Q: What does DFT-PBEsol give for Fe2NaSe4Tl in C2 (in the NaTlFe2S4 lattice)?
A: The max. atomic spin moment ms is 2.235 Bohr magnetons.

Q: What does DFT-PBEsol give for Ge4Ni2Ru in R-3m (remark: without LO-TO splitting)?
A: The highest Γ-point phonon frequency is 256 cm⁻¹.